{"compound": "SrTiO3 (strontium titanium oxide)", "space_group": "P4mm", "system": "1.5 GPa", "method": "HSEsol", "theoretical VBM–CBM gap [eV]": 3.24, "lab value": "SrTiO3 (Pm-3m) at ambient pressure: band gap = 3.2 eV (bulk)"}